Calculated properties

| Formula | Symmetry | Case | experiment | Method | Remark | Result |
|---|---|---|---|---|---|---|
| trigonal NbSrSbS6 | P312 | ε_[0001] = -1.5%, uniaxial | - | DFT (LDA) | - | elastic strain energy 0.600 meV atom⁻¹; uniaxial normal stress (compression negative) -0.469 GPa |
| rhombohedral Al2LuLaO6 | R32 | - | - | DFT-PBEsol | - | electron band mass 1.56 m_0 |
| AlCuI4 | - | 2D sheet, ε_biax = +0.5% in plane | - | PBE+D3(BJ) | - | calculated bandgap 0.5 eV |
| monoclinic Ni8GeSi7 | Pm | ε_[100] = +4.5%, uniaxial | - | DFT-r2SCAN | - | density of states N(E) averaged over approximately EF ± 0.4 eV 0.288 states/eV per atom; uniaxial normal stress (compression negative) 4.995 GPa |
| monoclinic CrAgO2 | C2/m | (010) biaxial strain, ε = -1.5% | - | DFT-PBEsol | - | net magnetization 0.0 Bohr magnetons per atom |
| hexagonal MoSSe | P63mc | under biaxial strain of +2.4% in the (0001) plane, other dimensions fixed | - | MACE-MPA-0+D3(BJ) (machine-learned potential) | - | elastic strain energy 18.26 meV atom⁻¹; mean in-plane normal stress in the tension-positive convention 6.006 GPa |
| orthorhombic Ge5Si | Imm2 | under biaxial strain of +1.5% in the (001) plane, other dimensions fixed | - | mBJ | - | hole effective mass (harmonic mean over directions) 0.122 m_0 |
| trigonal Mg2BaF6 | P-3m1 | - | - | DFT-PBEsol | - | heat of formation -3.5 eV per atom |
| hcp Co | - | - | saturation moment per atom 1.7 μB (0 K) | revPBE | - | net magnetization 1.6 Bohr magnetons per atom |
| monoclinic PdMgTe4 | P21/c | (010) biaxial strain, ε = +0.5% | - | DFT-PBE | - | calculated bandgap 0.0 eV |
| cubic Co2FeSi | Fm-3m | (001) biaxial strain, ε = -0.5% | - | DFT-PBEsol | doubtful | density of states N(E) averaged over approximately EF ± 0.2 eV 0.882 states/eV per atom; near-EF spin polarization -57.68 % |
| orthorhombic HfGe2SiO8 | Pmmm | - | - | SevenNet-l3i5 (machine-learned potential) | - | incompressibility 221 GPa |
| Na6TiMn2F18 | P-3m1 | - | - | PBE+U | - | heat of formation -3.0 eV per atom |
| monoclinic HfSi2N4 | Pm | pressure: 10 GPa | - | GFN1-xTB (tight binding) | doubtful | hole effective mass (harmonic mean over directions) 2.710 m_0 |
| triclinic AlMnO3 | P-1 | (001) biaxial strain, ε = +2.4% | - | DFT-PBE | - | net magnetization 0.0 Bohr magnetons per atom |
| cubic Co3Fe5 | Im-3m | - | - | revTPSS | - | density of states N(E) averaged over approximately EF ± 0.2 eV 0.322 states/eV per atom; near-EF spin polarization -1.90 %; highest spin moment of any atom 2.735 μB |
| hexagonal close-packed Al | - | - | Al (Fm-3m): bulk modulus 75 GPa (pure, soft) | SevenNet-0 (machine-learned potential) | - | incompressibility 77 GPa |
| wurtzite SiGe | P63mc | - | - | GFN1-xTB (tight binding) | - | GH 38.12 GPa; isotropic Young's modulus in the Voigt–Reuss–Hill (VRH) scheme 97.92 GPa; energy difference ΔE with respect to the Pmm2 phase 26.96 meV atom⁻¹; Poisson's ratio from the Hill-averaged bulk and shear moduli 0.284; Vickers hardness (empirical model) 5.757 GPa |
| tetragonal Cu3Mg2O5 | I-4m2 | - | - | MACE-MPA-0 (machine-learned potential) | - | volume 12 Å³ per atom |
| rocksalt LaS | - | - | bulk modulus 83 GPa (fcc) | MACE-MPA-0 (machine-learned potential) | - | incompressibility 81 GPa |
| rhombohedral Zn5Sb | R32 | - | - | DFT-PBE | - | density of states N(E) averaged over approximately EF ± 0.2 eV 0.284 states/eV per atom |
| rhombohedral HgRh2Ag4Si | R3m | - | - | DFT (LDA) | - | heat of formation 0.0 eV per atom |
| orthorhombic PdKCsBr4 | Pmmm | - | - | DFT-r2SCAN | - | calculated bandgap 1.5 eV |
| Hf2TaTiO8 | Pmm2 | - | - | SevenNet-l3i5 (machine-learned potential) | without LO-TO splitting | highest phonon wavenumber at q = 0 (without LO–TO splitting) 682 1/cm |